Simulation summary

K2MgZrSe3S in Pm | LDA (remark: doubtful: it includes the strain energy of another functional's geometry) | mixing enthalpy with respect to P2/m K2MgZrS4 and P2/m K2MgZrSe4: 0.823 meV atom⁻¹